Calculated properties

When SiH2I adsorbed on Si-terminated NbSi2(10-12) precovered with 5.2 I per nm² (in-plane cell area 1.53 nm²) is calculated with rev-vdW-DF2 (remark: the surface itself rearranges; an adsorbed state may be short-lived), the net Bader charge on the adsorbate is -0.09 e, the work function change on adsorption is 0.17 eV and the highest harmonic wavenumber of the adsorbate is 2147 cm-1. We ran rev-vdW-DF2 on IrCl(CO)3* on O-precovered Ir(111), 7.8 O nm⁻² (in-plane cell area 1.03 nm²) (remark: this method missed its lab check on clean surfaces; it may split as it lands) and found that its change in adsorption energy from the clean surface (positive if weaker) is 1.37 eV. We ran r2SCAN+rVV10 on the etch step *ZrF + HF(g) → *ZrF-F + H (on 1 O), where F is shared with Zr (HF splitting its H-F bond; once the site has reacted with 1 HF) on bare monoclinic ZrO2(-111) (1.33 nm² cell) (remark: the saddle covers only a later part of the step) and found that its zero-point correction to the activation barrier (from the start of the path) is -0.01 eV and its zero-point correction to the transition-state energy (relative to the separated reactants) is 0.11 eV. When Ir_i in amorphous Ta3N5 (q = +3 e, Fermi level in mid-gap, arithmetic mean over the global-minimum sites of the cells) is calculated with r2SCAN meta-GGA (remark: not checked against measurements; a learned potential made the glass), the solution energy (against bulk Ir) is 0.06 eV and the solution energy (against a free Ir atom) is -7.04 eV. We ran r2SCAN meta-GGA on substitutional Pb on the Ti site (Pb_Ti) in tausonite (SrTiO3) and found that its Bader charge of the Pb atom (defect charge 0) is 2.24 e and its Bader charge of the Pb atom (defect charge -2) is 1.41 e. We ran r2SCAN meta-GGA on the recoil ejection of SiF from the surface of Si(111), with one Cl on each top Si atom, then modified (Cl replaced by F: 2.6 per nm²) (kick along the outward normal to the group SiF as a whole, which has 3 Si-Si bonds to the surface and whose Si lies 2.06 Å below the highest atom, 1.15 nm² cell at 0 K) (remark: Bader's method divides the host's own bonds unreliably) and found that its Bader charge of the kicked Si (before the kick) is 0.80 e and its mean Bader charge of the Si bonded to it (before the kick) is 0.09 e. When cyclo[C(O)CCH2CH2CHCCH2CH2]* + O* → cyclo[C(O)CCHCH2CHCCH2CH2]* + OH* on Pt(111) is calculated with rev-vdW-DF2 (remark: this method missed its lab check), the activation barrier from the separately adsorbed reactants is 1.02 eV. We ran ωB97M-V//ωB97X-D3(BJ) on the entrance complex for the Rh(CO)2 + GeH3Cl abstraction channel of the gas-phase RhCl(CO)2 + GeH3 reaction (doublet spin state) (remark: not checked against measurements) and found that its enthalpy at 298 K relative to the separated reactants is -146.2 kJ/mol. We ran r2SCAN meta-GGA on a Ga atom (bonded to 5 O; 2.69 Å from the defect) at an O vacancy holding one H (charge +1; as H on metal; the missing O was bonded to 2 In, 1 Ga and 1 Zn; nearest metals In at 2.0 Å, In at 2.1 Å, Ga at 2.7 Å, Zn at 2.9 Å and Zn at 3.0 Å) in amorphous In-Ga-Zn oxide (In:Ga:Zn = 3:2:1) (remark: not checked against measurements; a learned potential made the glass; without the cell's charged background, about 0.2 eV higher per unit of positive charge; with the core hole its sign may differ) and found that its initial-state Ga 1s binding-energy shift (relative to its element's mean in the defect-free film) is -0.21 eV and its initial-state Ga 1s binding-energy shift (relative to the same atom without the defect) is -0.24 eV. We ran PBEsol on HSE06 geometries on substitutional Ga on the Si site paired with substitutional Zr on the Si site (Ga_Si–Zr_Si) in α-quartz SiO2 (charge 0, spin 1/2, about C1 symmetry, nucleus: Ga with 4 O at 1.75 to 1.93 Å, part of the defect, 1.93 Å from the atom with the most spin) (remark: HSE06, which gave the structure, may spread the hole too far) and found that its quadrupole coupling eQVzz/h of ⁶⁹Ga is 51.4 MHz and its net spin on the atom (in its Voronoi cell) is -0.008 electrons. When gaseous GeMe2I2 (name: diiododimethylgermane) is calculated with G0W0@ωB97X-D3(BJ)//ωB97X-D3(BJ), the binding energy of occupied level 1 (counted from the highest, with levels of like energy grouped) is 9.4 eV, the binding energy of occupied level 2 (counted from the highest, with levels of like energy grouped) is 9.7 eV, the binding energy of occupied level 3 (counted from the highest, with levels of like energy grouped) is 9.8 eV, the binding energy of occupied level 4 (counted from the highest, with levels of like energy grouped) is 11.2 eV, the binding energy of occupied level 5 (counted from the highest, with levels of like energy grouped) is 11.5 eV and the binding energy of occupied level 6 (counted from the highest, with levels of like energy grouped) is 11.9 eV. We ran r2SCAN meta-GGA on substitutional Zr on the Sc site (Zr_Sc) in C-type Sc2O3 (charge -1, on the Sc site with 6 O at 2.08 to 2.16 Å, atom: O with 3 Sc at 2.08 to 2.16 Å and 1 Zr at 2.35 Å, 2.4 Å from the defect) and found that its Bader charge of O (ground state) is -1.39 e and its change in the Bader charge of O (from the perfect crystal) is -0.01 e. We ran r2SCAN meta-GGA on an O atom (bonded to 3 Ga; 3.32 Å from the defect) at interstitial H (charge +1; as a hydroxyl; nearest metals Ga at 2.5 Å, Ga at 2.6 Å, Ga at 2.8 Å, Ga at 2.9 Å and In at 3.1 Å) in amorphous In-Ga oxide (In:Ga = 1:2) (remark: such values missed their lab check; a learned potential made the glass; includes a lasting rearrangement of the glass) and found that its quadrupole coupling C_Q of ¹⁷O is 6.08 MHz and its field-gradient asymmetry η is 0.45. When interstitial Au (Au_i) in c-BN (ground-state configuration along the migration path) is calculated with HSE06 hybrid DFT (remark: not checked against measurements), the lowest principal value of the elastic dipole (positive if it expands the crystal) (charge +1, Fermi level at the valence band top) is 46.6 eV, the middle principal value of the elastic dipole (positive if it expands the crystal) (charge +1, Fermi level at the valence band top) is 50.4 eV and the highest principal value of the elastic dipole (positive if it expands the crystal) (charge +1, Fermi level at the valence band top) is 83.8 eV. When a substrate-free layer, 0.62 nm thick, parallel to the (010) plane of TiSi2 (Fddd) (a < b < c, 9 atomic layers thick, both surfaces Si-terminated and cut 0.72 Å above the next Ti layer, ordered O adlayer of 4.9 atoms/nm² on the top surface, transport along [100] at 300 K) is calculated with RPBE on rescaled r2SCAN geometries (remark: not checked against measurements; very sensitive to the Fermi level), the ballistic conductance per width is 1.62 G₀/nm, the ballistic conductance per cross-sectional area is 0.201 ×10¹⁵ S/m², the ratio to the bulk's ballistic conductance per area is 0.304, the ratio to the bulk's conductivity (at the same constant relaxation time) is 0.118 and the ratio to the clean film's ballistic conductance (along the same crystal direction) is 0.406. We ran PBEsol on HSE06 geometries on substitutional Mn on the In site (Mn_In) in InP (charge -1, spin 5/2, about Td symmetry, nucleus: In with 4 P at 2.55 to 2.56 Å, 7.22 Å from the atom with the most spin, mean of 12 alike) and found that its net spin on the atom (in its Voronoi cell) is 0.000 electrons. When Re on Si's site in beta-Si3N4 (P63/m) (charge 0, spin 1/2, about Cs symmetry, nucleus: N with 2 Si at 1.69 to 1.71 Å and 1 Re at 1.92 Å, 1.92 Å from the atom with the most spin, mean of 2 alike) is calculated with PBEsol on HSE06 geometries, the isotropic ¹⁴N hyperfine coupling a is -0.66 MHz, the axial ¹⁴N hyperfine coupling b (A∥ = a + 2b) is 5.18 MHz, the quadrupole coupling eQVzz/h of ¹⁴N is -1.20 MHz and the net spin on the atom (in its Voronoi cell) is 0.108 electrons. When the dissociation of adsorbed H2 into 2 adsorbed H on Al-terminated Al3Ta(110) precovered with I at 6.5 atoms/nm² (in-plane cell area 1.4 nm²) is calculated with optB88-vdW//rev-vdW-DF2 (remark: not checked against measurements; the surface itself rearranges; the layer rearranges into a lower form than its reference; the layer has a lower arrangement that the search missed), the reaction energy (each species adsorbed separately) is -0.17 eV. We ran HSE06 on r2SCAN+rVV10 geometries on polar orthorhombic (Pca21) HfO2 with Y on 3.12% of the cation sites and V on 3.12% of the cation sites (stress-free, one quasi-random Hf30YVO64 cell, lowest unconstrained path found for polarization reversal in 32 formula units) (remark: the saddle is unconfirmed) and found that its calculated band gap (at the transition state) is 3.8 eV. When one Cl2 molecule in Si36O75H6 model of amorphous SiO2 with a 1:6 OH-to-Si ratio (at one cell's bottleneck, in a ring of 8 Si and 8 O atoms, centred 0.69 Å from the nearest atom of the undisturbed glass, closest contact Cl to H 2.17 Å) is calculated with transition-state theory on r2SCAN+rVV10 (remark: not checked against measurements; the glass is a bond-switching model; may hold only below about 10^3 Pa; a lower path may be missing; uncertain by an order of magnitude or more; a real film may be far more permeable), the log10 of the permeability in mol/(m s Pa) (that cell's, dilute gas, 25 °C) is -54.3. When an extra Ta atom in amorphous Ru46W28N26 (relaxed from the largest voids, mean over sites) is calculated with PBEsol on r2SCAN geometries (remark: not checked against measurements; a learned potential made the glass; the glass settled further at some sites), the solution energy (against bulk Ta) is -0.89 eV. We ran r2SCAN meta-GGA on an O atom (bonded to 1 In and 2 Zn; 3.75 Å from the defect) at interstitial H (charge +1; as a hydroxyl; nearest metals Ga at 2.5 Å, In at 2.7 Å, Ga at 2.9 Å, In at 3.1 Å and Zn at 3.1 Å) in melt-quenched amorphous InGaZnO4 (quench rate 3 K/ps) (remark: such values missed their lab check; a learned potential made the glass) and found that its quadrupole coupling C_Q of ¹⁷O is 4.39 MHz and its field-gradient asymmetry η is 0.53. We ran rev-vdW-DF2 on the reaction Si2H6* → 2 SiH3* on Ni/Si-terminated NiSi(111) precovered with 8.6 CO per nm² (1.16 nm² cell) (remark: this method missed its lab check on clean surfaces' barriers; the saddle has no imaginary mode on a rigid slab; the surface itself rearranges; the layer rearranges into a higher form than its reference, and a lower one may exist; DFT didn't follow the whole path; it binds differently on the clean surface) and found that its energy of the transition state less that on the clean surface, both relative to the gas is 1.49 eV. We ran HSE06 on r2SCAN geometries on an O atom (bonded to 2 In and 2 Zn; to 3 In and 2 Zn without the defect; 3.51 Å from the defect) at an O vacancy (charge +2; the missing O was bonded to 2 In and 2 Zn; nearest metals In at 2.4 Å, In at 2.4 Å, Zn at 2.5 Å, Zn at 2.5 Å and Zn at 2.8 Å) in a-In-Zn-O (cation ratio In:Zn = 1:2) (remark: such values missed their lab check; a learned potential made the glass; includes a lasting rearrangement of the glass) and found that its quadrupole coupling C_Q of ¹⁷O is 2.99 MHz.